Task: estimate the RPBE ΔSCF on r²SCAN+rVV10 geometries result for an S atom (bonded to 4 Mo of the surface) of reacted COS (split into CO (on Mo) and S (on Mo)) on adsorbate-free Mo(110) (surface concentration Γ = 0.89 nm⁻²) (remark: its lab check passed, but had no case like this; other products may be lower).
Answer: S 2p3/2 binding energy (referenced to the Fermi level, calibrated to one measured line) 161.70 eV

Q: What does PBEsol ΔSCF on r²SCAN+rVV10 geometries give for an S atom (bonded to H and C, and to 2 Ru of the surface) of intact adsorbed MeSH on bare Ru(0001) (coverage 0.99 per nm²) (remark: its lab check passed, but had no case like this; at best metastable, as a reacted form is lower)?
A: The S 2p3/2 binding energy (referenced to the Fermi level, calibrated to one measured line) is 164.12 eV.

Task: estimate the r²SCAN ΔSCF on r²SCAN+rVV10 geometries result for an S atom (in C4H9S; bonded to C, and to 3 Rh of the surface) of reacted BuSH (split into C4H9S (on Rh) and H (on Rh)) on adsorbate-free Rh(111) (surface concentration Γ = 1.01 nm⁻²) (remark: its lab check passed, but had no case like this; other products may be lower).
Answer: S 2p3/2 binding energy (referenced to the Fermi level, calibrated to one measured line) 162.83 eV

Task: estimate the r²SCAN ΔSCF on r²SCAN+rVV10 geometries result for an S atom (in F3S; bonded to 3 F, and to Ir of the surface) of reacted SF6 (split into F3S (on Ir) and 3 × F (on Ir)) on adsorbate-free Ir(111) (surface concentration Γ = 0.98 nm⁻²) (remark: its lab check passed, but had no case like this; other products may be lower).
Answer: S 2p3/2 binding energy (referenced to the Fermi level, calibrated to one measured line) 168.11 eV

Task: estimate the HSE06 ΔSCF on r²SCAN+rVV10 geometries result for an S atom (in CH3O3S; bonded to 3 O and C) of the adsorbed product of the step OH* + MeSO3H → O3SMe* + H2O on α-cristobalite SiO2(101) with 4.9 Q³ silanols/nm² (surface concentration Γ = 0.61 nm⁻²) (remark: its lab check passed, but had no case like this; the product may have lower forms).
Answer: binding energy Eb of the sulfur 2p3/2 level with respect to the vacuum level of the surface without adsorbates (calibrated to one measured line) 175.04 eV

Task: estimate the r²SCAN ΔSCF on r²SCAN+rVV10 geometries result for an S atom (bonded to 2 Si of the surface) of adsorbed atomic S on bare Si(100), with buckled dimers (p(2×2)) (coverage 0.85 per nm²) (remark: its lab check passed, but had no case like this).
Answer: binding energy Eb of the sulfur 2p3/2 level with respect to the vacuum level of the surface without adsorbates (calibrated to one measured line) 166.60 eV

Task: estimate the HSE06 ΔSCF on r²SCAN+rVV10 geometries result for an S atom (in SH; bonded to H, and to Al of the surface) of reacted H2S (split into SH (on Al) and H (on O)) on bare α-Al2O3(0001) (coverage 0.73 per nm²) (remark: its lab check passed, but had no case like this; other products may be lower).
Answer: binding energy Eb of the sulfur 2p3/2 level with respect to the vacuum level of the surface without adsorbates (calibrated to one measured line) 166.94 eV

Q: What does RPBE ΔSCF on r²SCAN+rVV10 geometries give for an S atom (in SH; bonded to H, and to 2 Ta of the surface) of reacted H2S (split into SH (on Ta) and H (on Ta)) on uncovered, distorted (100) face of TaN in its cubic phase (surface concentration Γ = 0.65 nm⁻²) (remark: its lab check passed, but had no case like this; the thin slab distorts; the surface is metastable, as it has a lower form; the slab is probably too thin, so it may be 0.4 eV off; other products may be lower)?
A: The S 2p3/2 binding energy (referenced to the Fermi level, calibrated to one measured line) is 162.63 eV.

Task: estimate the PBEsol ΔSCF on r²SCAN+rVV10 geometries result for an S atom (in C2H5S; bonded to C, and to 2 Ru of the surface) of reacted EtSH (split into C2H5S (on Ru) and H (on Ru)) on bare RuAl(110) surface (surface concentration Γ = 1.00 nm⁻²) (remark: its lab check passed, but had no case like this; other products may be lower).
Answer: S 2p3/2 binding energy (referenced to the Fermi level, calibrated to one measured line) 162.36 eV

Task: estimate the RPBE ΔSCF on r²SCAN+rVV10 geometries result for an S atom (bonded to H and C, and to Ti of the surface) of intact adsorbed MeSH on clean C54 TiSi2(001) surface (surface concentration Γ = 0.64 nm⁻²) (remark: its lab check passed, but had no case like this; the thin slab distorts; the surface is metastable, as it has a lower form).
Answer: S 2p3/2 binding energy (referenced to the Fermi level, calibrated to one measured line) 163.98 eV

Task: estimate the r²SCAN ΔSCF on r²SCAN+rVV10 geometries result for an S atom (in C6H13S; bonded to C, and to Zr of the surface; accepting an H bond from O) of reacted HexSH (split into C6H13S (on Zr) and H (on O)) on hydroxylated monoclinic ZrO2(-111) surface (4.5 bridging OH/nm²) (surface concentration Γ = 0.75 nm⁻²) (remark: its lab check passed, but had no case like this; other products may be lower).
Answer: binding energy Eb of the sulfur 2p3/2 level with respect to the vacuum level of the surface without adsorbates (calibrated to one measured line) 165.87 eV

Q: What does r²SCAN ΔSCF on r²SCAN+rVV10 geometries give for an S atom (bonded to N of the surface; accepting 2 H bonds from N) of adsorbed atomic S on β-Si3N4(0001) with 6.0 NH2 and 6.0 NH per nm² (coverage 0.67 per nm²) (remark: its lab check passed, but had no case like this; at best metastable, as a reacted form is lower)?
A: The binding energy Eb of the sulfur 2p3/2 level with respect to the vacuum level of the surface without adsorbates (calibrated to one measured line) is 165.14 eV.